{"formula": "MnO₄PTl", "sg": "No. 173", "xc": "r2SCAN+U", "magnetic moment [μB/atom]": 0.00}
{"formula": "CsCuZrS3", "sg": "Cmcm", "xc": "r2SCAN+rVV10", "magnetic moment [μB/atom]": 0.00}